First-principles data

- hydroxylated α-Al<sub>2</sub>O<sub>3</sub>(0001) slab carrying 15.3 bridging OH groups per square nanometer of surface, surface O atom (bonded to H and 2 Al, and to Ga of the adsorbate; donating 2 H bonds to O; 0.1 Å above the adsorbate-free surface's top heavy atom) beside the adsorbed product of the step O-H* + GaEt3 → O-GaEt2* + C2H6, surface coverage 0.73 nm⁻²: r²SCAN+rVV10 (remark: the product may have lower forms) internuclear distance of the oxygen-hydrogen bond 0.98 Å, shortest O–Al bond 1.87 Å, distance from O to its farthest bonded Al neighbor 2.07 Å, surface–adsorbate O–Ga bond length 2.07 Å, shortest donated H···O hydrogen-bond length 2.11 Å
- hydroxylated m-ZrO<sub>2</sub>(001) slab with 7.5 bridge-bonded OH per nm² of surface, surface O atom (bonded to H and 2 Zr, and to Hf of the adsorbate; 0.2 Å above the adsorbate-free surface's top heavy atom) beside the adsorbed product of the step O-Hf(C5H5)(NMe2)2* + H2O → O-Hf(C5H5)(NMe2)(OH)* + HNMe2 (earlier: HfCp(NMe2)3 binds at O-H and loses NMe2 as HNMe2), surface coverage 0.93 nm⁻²: r²SCAN+rVV10 (remark: the product may have lower forms) internuclear distance of the oxygen-hydrogen bond 0.96 Å, shortest O–Zr bond 2.29 Å, distance from O to its farthest bonded Zr neighbor 2.37 Å, surface–adsorbate O–Hf bond length 2.19 Å
- amorphous Ta<sub>2</sub>O<sub>5</sub> with 4.7 OH groups/nm², surface O atom (bonded to H and Ta, and to Zr of the adsorbate; donating an H bond to O; 1.1 Å below the adsorbate-free surface's top heavy atom) beside the adsorbed product of the step O-Zr(NMe2)3* + H2O → O-Zr(NMe2)2(OH)* + HNMe2 (earlier: Zr(NMe2)4 binds at O-H and loses NMe2 as HNMe2), surface coverage 0.79 nm⁻²: r²SCAN+rVV10 (remark: one small patch, and a learned potential made the glass; the surface is metastable, as it has a lower form; one NMe2 had taken a further hydrogen beforehand, which the equation doesn't show; the product may have lower forms) internuclear distance of the oxygen-hydrogen bond 0.98 Å, internuclear distance of the oxygen-tantalum bond 2.13 Å, surface–adsorbate O–Zr bond length 2.18 Å, H···A contact length of the donated hydrogen bond (A = O) 2.01 Å
- (OH + H)/Si<sub>0.5</sub>Ge<sub>0.5</sub>(100) (Si–OH and Ge–H on each dimer, alternate sides of the row), surface O atom (bonded to H, and to Al of the adsorbate; accepting an H bond from O; 1.0 Å above the adsorbate-free surface's top heavy atom) beside reacted AlMe2(OiPr) (turned into C5H14AlO2 (with OH from the slab, on Si)), surface coverage 0.82 nm⁻²: r²SCAN+rVV10 (remark: one random arrangement of the alloy; other products may be lower) internuclear distance of the oxygen-hydrogen bond 0.96 Å, surface–adsorbate O–Al bond length 1.77 Å, H-bond distance as acceptor, measured to the H on the donor O 1.75 Å
- amorphous HfO2 with 6.7 OH per nm², surface O atom (bonded to H and Hf, and to Ti of the adsorbate; accepting an H bond from O; 1.7 Å below the adsorbate-free surface's top heavy atom) beside the adsorbed product of the step O-H* + Ti(OiPr)4 → O-Ti(OiPr)3* + iPrOH, coverage 0.84 per nm²: r²SCAN+rVV10 (remark: one small patch, and a learned potential made the glass; the product may have lower forms) internuclear distance of the oxygen-hydrogen bond 0.97 Å, internuclear distance of the oxygen-hafnium bond 2.21 Å, surface–adsorbate O–Ti bond length 2.10 Å, H-bond distance as acceptor, measured to the H on the donor O 1.94 Å
- α-cristobalite SiO2(101) with 4.9 single silanols per nm², O atom (in C4H12NO3Si; bonded to H and O; donating an H bond to O) of the adsorbed product of the step O-SiH2(NEt2)* + O3 → O-SiH2(NEtCHMe-OOOH)* (earlier: SiH2(NEt2)2 binds at O-H and loses NEt2 as HNEt2), coverage 0.61 per nm²: r²SCAN+rVV10 (remark: the product may have lower forms) internuclear distance of the oxygen-hydrogen bond 0.98 Å, d_O-O 1.43 Å, H···A contact length of the donated hydrogen bond (A = O) 1.97 Å, vertical distance above the highest heavy atom of the adsorbate-free surface 2.1 Å
- hydroxylated wurtzite ZnO(10-10) with 3.0 terminal OH, 3.0 bridging OH and 3.0 H<sub>2</sub>O per nm², surface O atom (bonded to H and Zn, and to Zr of the adsorbate; donating an H bond to O; level with the adsorbate-free surface's top heavy atom) beside the adsorbed product of the step O-H* + Zr(NMe2)4 → O-Zr(NMe2)3* + HNMe2, surface coverage 0.75 nm⁻²: r²SCAN+rVV10 (remark: the product may have lower forms) internuclear distance of the oxygen-hydrogen bond 0.99 Å, internuclear distance of the oxygen-zinc bond 1.94 Å, surface–adsorbate O–Zr bond length 2.13 Å, H···A contact length of the donated hydrogen bond (A = O) 1.74 Å
- OH/H<sub>2</sub>O-terminated GaN(0001) (3:1, one adsorbate on each top Ga atom), surface O atom (bonded to H and Ga; accepting 2 H bonds from O, donating an H bond to F; 0.1 Å below the adsorbate-free surface's top heavy atom) beside reacted MoF6 (turned into F6MoO (with O from the slab, on Ga)), surface coverage 0.95 nm⁻²: r²SCAN+rVV10 (remark: the slab has an unscreened polarization field; the surface is metastable, as it has a lower form; other products may be lower) internuclear distance of the oxygen-hydrogen bond 0.97 Å, internuclear distance of the oxygen-gallium bond 1.84 Å, minimum H-to-acceptor distance in H-bonds accepted from oxygen donors 1.67 Å, H···A contact length of the donated hydrogen bond (A = F) 1.74 Å